Na2GaAlO4 (space group I-4)
functional: DFT-r2SCAN
number of electrons in occupied 2p states per O atom: 5.2
centre of gravity of the occupied O 2p states with respect to the top of the valence band: -1.42 eV

Zn₄AuAgLa₂ (space group Amm2)
functional: DFT-r2SCAN
number of electrons in occupied 5d states per La atom: 2.8
mean energy of the filled lanthanum 5d states measured from the Fermi level: -2.22 eV
number of electrons in occupied 4f states per La atom: 0.2
mean energy of the filled lanthanum 4f states measured from the Fermi level: -1.64 eV
number of electrons in occupied 4d states per Ag atom: 9.7
mean energy of the filled silver 4d states measured from the Fermi level: -5.25 eV